rev-vdW-DF2 predicts that C2H4 adsorbed on Mo(110) (remark: this method missed its lab check on binding energies) has a harmonic free energy of adsorption at 10 Pa (200 °C) of -0.60 eV, a harmonic free energy of adsorption at 10 Pa (300 °C) of -0.35 eV and a harmonic free energy of adsorption at 10 Pa (400 °C) of -0.09 eV.

rev-vdW-DF2 predicts that SiH3F* on Si-terminated t-MoSi2(112) (remark: this method missed its lab check on binding energies) has a harmonic free energy of adsorption at 10 Pa (200 °C) of 0.77 eV, a harmonic free energy of adsorption at 10 Pa (300 °C) of 0.97 eV and a harmonic free energy of adsorption at 10 Pa (400 °C) of 1.17 eV.

optB88-vdW//rev-vdW-DF2 predicts that HCN on the (10-15) surface of ruthenium (remark: the same calculation in rev-vdW-DF2 missed its lab check on binding energies) has a harmonic free energy of adsorption at 10 Pa (200 °C) of -1.25 eV, a harmonic free energy of adsorption at 10 Pa (300 °C) of -0.99 eV and a harmonic free energy of adsorption at 10 Pa (400 °C) of -0.73 eV.

r²SCAN+rVV10//rev-vdW-DF2 gives SiI4 on Si-terminated Mo5Si3(110) (remark: the same calculation in rev-vdW-DF2 missed its lab check on binding energies) a harmonic free energy of adsorption at 10 Pa (200 °C) of -1.28 eV, a harmonic free energy of adsorption at 10 Pa (300 °C) of -1.01 eV and a harmonic free energy of adsorption at 10 Pa (400 °C) of -0.74 eV.

rev-vdW-DF2 gives cyclo-[CH(SiH3)CHCHCHCH] on Si-terminated CoSi2(111) (remark: this method missed its lab check on binding energies) a harmonic free energy of adsorption at 10 Pa (200 °C) of 0.61 eV, a harmonic free energy of adsorption at 10 Pa (300 °C) of 0.89 eV and a harmonic free energy of adsorption at 10 Pa (400 °C) of 1.17 eV.

rev-vdW-DF2 predicts that cyclo[C(CH2CH3)CH2CH2CH2CH] adsorbed on Ni/Si-terminated NiSi(111) (remark: this method missed its lab check on binding energies) has a harmonic free energy of adsorption at 10 Pa (200 °C) of -0.19 eV, a harmonic free energy of adsorption at 10 Pa (300 °C) of 0.11 eV and a harmonic free energy of adsorption at 10 Pa (400 °C) of 0.40 eV.

optB88-vdW//rev-vdW-DF2 gives SiF3CH3 adsorbate on Ni-terminated δ-Ni2Si(100) (lattice axes b < a < c) (remark: the same calculation in rev-vdW-DF2 missed its lab check on binding energies) a harmonic free energy of adsorption at 10 Pa (200 °C) of 0.66 eV, a harmonic free energy of adsorption at 10 Pa (300 °C) of 0.89 eV and a harmonic free energy of adsorption at 10 Pa (400 °C) of 1.11 eV.

RPBE//rev-vdW-DF2 predicts that CH2CHI adsorbed on Ir(111) (remark: the same calculation in rev-vdW-DF2 missed its lab check on binding energies; some starts fell apart, so it may be short-lived) has a harmonic free energy of adsorption at 10 Pa (200 °C) of 0.70 eV, a harmonic free energy of adsorption at 10 Pa (300 °C) of 0.98 eV and a harmonic free energy of adsorption at 10 Pa (400 °C) of 1.26 eV.

rev-vdW-DF2 predicts that CH3OH on Si-terminated NbSi2(10-12) (remark: this method missed its lab check on binding energies) has a harmonic free energy of adsorption at 10 Pa (200 °C) of 0.59 eV, a harmonic free energy of adsorption at 10 Pa (300 °C) of 0.82 eV and a harmonic free energy of adsorption at 10 Pa (400 °C) of 1.05 eV.

RPBE//rev-vdW-DF2 gives CH3CCH adsorbed on the Al/Ir-terminated IrAl(110) surface (remark: the same calculation in rev-vdW-DF2 missed its lab check on binding energies) a harmonic free energy of adsorption at 10 Pa (200 °C) of -0.47 eV, a harmonic free energy of adsorption at 10 Pa (300 °C) of -0.20 eV and a harmonic free energy of adsorption at 10 Pa (400 °C) of 0.07 eV.

optB88-vdW//rev-vdW-DF2 predicts that AlClF2 adsorbed on Al/Co-terminated CoAl(110) (remark: the same calculation in rev-vdW-DF2 missed its lab check on binding energies) has a harmonic free energy of adsorption at 10 Pa (200 °C) of -0.71 eV, a harmonic free energy of adsorption at 10 Pa (300 °C) of -0.45 eV and a harmonic free energy of adsorption at 10 Pa (400 °C) of -0.19 eV.

optB88-vdW//rev-vdW-DF2 gives HN(CH3)2 adsorbed on the N/Ti-terminated TiN(100) surface (remark: the same calculation in rev-vdW-DF2 missed its lab check on binding energies) a harmonic free energy of adsorption at 10 Pa (200 °C) of 0.17 eV, a harmonic free energy of adsorption at 10 Pa (300 °C) of 0.42 eV and a harmonic free energy of adsorption at 10 Pa (400 °C) of 0.67 eV.

optB88-vdW//rev-vdW-DF2 gives EtCpH adsorbed on Si-terminated IrSi(011) (axes b < a < c) (EtCpH: 1-ethylcyclopentadiene) (remark: the same calculation in rev-vdW-DF2 missed its lab check on binding energies) a harmonic free energy of adsorption at 10 Pa (200 °C) of -0.37 eV, a harmonic free energy of adsorption at 10 Pa (300 °C) of -0.07 eV and a harmonic free energy of adsorption at 10 Pa (400 °C) of 0.23 eV.

optB88-vdW//rev-vdW-DF2 gives atomic F adsorbed on Al-terminated θ-CuAl2(001) (remark: the same calculation in rev-vdW-DF2 missed its lab check on binding energies) a harmonic free energy of adsorption at 10 Pa (200 °C) of -4.68 eV, a harmonic free energy of adsorption at 10 Pa (300 °C) of -4.48 eV and a harmonic free energy of adsorption at 10 Pa (400 °C) of -4.28 eV.

rev-vdW-DF2 predicts that SiHF3 on CsCl-structured RuSi(110), mixed Ru/Si termination (remark: this method missed its lab check on binding energies; a pose with a barely broken bond is lower; some starts fell apart, so it may be short-lived) has a harmonic free energy of adsorption at 10 Pa (200 °C) of 0.90 eV, a harmonic free energy of adsorption at 10 Pa (300 °C) of 1.11 eV and a harmonic free energy of adsorption at 10 Pa (400 °C) of 1.32 eV.

optB88-vdW//rev-vdW-DF2 predicts that cyclo[CH(SiI3)CHCHCHCH] adsorbed on Si-terminated Mo3Si(110) (remark: the same calculation in rev-vdW-DF2 missed its lab check on binding energies) has a harmonic free energy of adsorption at 10 Pa (200 °C) of -0.91 eV, a harmonic free energy of adsorption at 10 Pa (300 °C) of -0.61 eV and a harmonic free energy of adsorption at 10 Pa (400 °C) of -0.32 eV.

optB88-vdW//rev-vdW-DF2 predicts that adsorbed SiH2F2 on Si–Ti-terminated C54-TiSi2(131) (lattice constants ordered a < b < c) (remark: the same calculation in rev-vdW-DF2 missed its lab check on binding energies; some starts fell apart, so it may be short-lived) has a harmonic free energy of adsorption at 10 Pa (200 °C) of 0.05 eV, a harmonic free energy of adsorption at 10 Pa (300 °C) of 0.31 eV and a harmonic free energy of adsorption at 10 Pa (400 °C) of 0.56 eV.

rev-vdW-DF2 predicts that CH3C(CH3)O on the (110) surface of tungsten (remark: this method missed its lab check on binding energies) has a harmonic free energy of adsorption at 10 Pa (200 °C) of -0.59 eV, a harmonic free energy of adsorption at 10 Pa (300 °C) of -0.30 eV and a harmonic free energy of adsorption at 10 Pa (400 °C) of -0.02 eV.

r²SCAN+rVV10//rev-vdW-DF2 predicts that HN(CH3)2 on the (111) surface of copper (remark: the same calculation in rev-vdW-DF2 missed its lab check on binding energies) has a harmonic free energy of adsorption at 10 Pa (200 °C) of 0.20 eV, a harmonic free energy of adsorption at 10 Pa (300 °C) of 0.44 eV and a harmonic free energy of adsorption at 10 Pa (400 °C) of 0.69 eV.

r²SCAN+rVV10//rev-vdW-DF2 gives CH3CHCH2 adsorbed on Si-terminated tetragonal WSi2(112) (remark: the same calculation in rev-vdW-DF2 missed its lab check on binding energies) a harmonic free energy of adsorption at 10 Pa (200 °C) of -0.18 eV, a harmonic free energy of adsorption at 10 Pa (300 °C) of 0.10 eV and a harmonic free energy of adsorption at 10 Pa (400 °C) of 0.37 eV.

optB88-vdW//rev-vdW-DF2 gives Ni(acac)2 adsorbed on Al/Ni-terminated NiAl(110) (acac: acetylacetonate) (remark: the same calculation in rev-vdW-DF2 missed its lab check on binding energies) a harmonic free energy of adsorption at 10 Pa (200 °C) of -0.69 eV, a harmonic free energy of adsorption at 10 Pa (300 °C) of -0.41 eV and a harmonic free energy of adsorption at 10 Pa (400 °C) of -0.13 eV.

optB88-vdW//rev-vdW-DF2 gives Al(CH3)2Cp adsorbed on Al-terminated RuAl(100) (remark: the same calculation in rev-vdW-DF2 missed its lab check on binding energies) a harmonic free energy of adsorption at 10 Pa (200 °C) of -0.17 eV, a harmonic free energy of adsorption at 10 Pa (300 °C) of 0.15 eV and a harmonic free energy of adsorption at 10 Pa (400 °C) of 0.46 eV.

optB88-vdW//rev-vdW-DF2 gives HBr adsorbed on the Si-terminated TiSi(210) surface (b < c < a) (remark: the same calculation in rev-vdW-DF2 missed its lab check on binding energies) a harmonic free energy of adsorption at 10 Pa (200 °C) of 0.50 eV, a harmonic free energy of adsorption at 10 Pa (300 °C) of 0.71 eV and a harmonic free energy of adsorption at 10 Pa (400 °C) of 0.91 eV.